DFT results

r²SCAN predicts that ThWB4 [Cmmm] has a shear modulus of 200 GPa and a modulus of elasticity of 467 GPa.
r2SCAN+rVV10 gives Sr2Te3 [P-1] a shear modulus of 13 GPa and a modulus of elasticity of 34 GPa.
r²SCAN predicts that TlCrTe$_{2}$ [#164] has a shear modulus of 21 GPa and a modulus of elasticity of 53 GPa.
r2SCAN+U gives orthorhombic BaNiO2 [Cmcm] a shear modulus of 31 GPa and a modulus of elasticity of 83 GPa.
r²SCAN predicts that LaNiO$_{2}$(O$_{2}$) [#14] has a shear modulus of 37 GPa and a modulus of elasticity of 100 GPa.
r²SCAN predicts that WAl$_{6}$Ge [#200] has a shear modulus of 100 GPa and a modulus of elasticity of 237 GPa.
r²SCAN predicts that Na$_{2}$ZnO$_{2}$ [#14] has a shear modulus of 33 GPa and a modulus of elasticity of 84 GPa.
r²SCAN predicts that MnSc2O4 [Fd-3m] has a shear modulus of 68 GPa and a modulus of elasticity of 179 GPa.
r2SCAN+U gives Ti4O5 [I4/m] a shear modulus of 100 GPa and a modulus of elasticity of 253 GPa.
r²SCAN gives Mg2SnSiP4 [I-4] a shear modulus of 33 GPa and a modulus of elasticity of 87 GPa.
r²SCAN gives Be4Te3Se [P-4m2] a shear modulus of 45 GPa and a modulus of elasticity of 110 GPa.
r²SCAN gives Fe$_{13}$Ge$_{3}$ [#221] a shear modulus of 33 GPa and a modulus of elasticity of 91 GPa.
r²SCAN gives Ra4Nb4O11 [P4/mmm] a shear modulus of 89 GPa and a modulus of elasticity of 224 GPa.
r²SCAN gives half-Heusler ZrPdPb [F-43m] a shear modulus of 53 GPa and a modulus of elasticity of 137 GPa.
r²SCAN predicts that Y$_{2}$TeS [#160] has a shear modulus of 49 GPa and a modulus of elasticity of 121 GPa.
r²SCAN predicts that TaNb2C2 [R-3m] has a shear modulus of 147 GPa and a modulus of elasticity of 373 GPa.